First-principles data

Compound & Symmetry & System & Method & Result \\
\hline
Al₇Ir₈Mg & P4/mmm, #123 & - & r2SCAN & ρ 13.45 g cm⁻³; decomposition energy (negative if stable) -5 meV atom⁻¹; cohesive energy 6.25 eV per atom; DOS(EF) 0.10 per eV per atom \\
ordered W₁.₅Mo₁.₅S₁₀ & Pm, #6 & - & DD-r2SCANH with spin-orbit coupling & lowest direct band-to-band transition energy minus band gap in DD-r2SCANH 0.12 eV \\
V₂O₃ & Ibca, #73 & - & r2SCAN+U with independent particles and r2SCAN+U's gap, at long wavelengths & static birefringence Δn (IPA) 0.056; n(0) (IPA) 2.47 \\
WNb₃ & Fm3̄m, #225 & spin-orbit: if heavy & derived from Eliashberg theory (on r2SCAN's linear response, with PBEsol's spin-orbit correction) & depairing critical current density in the clean limit 114 MA/cm² \\